Calculated properties

Q: What does DFT (r2SCAN) give for amorphous Si2N2O with one added Rh atom (charge +2 e, most stable site in each amorphous cell, cell-averaged) (remark: this method missed its lab check; a learned potential made the glass; the guest binds to a flaw of the glass in some cells)?
A: The nearest-neighbour distance from Rh is 2.08 Å.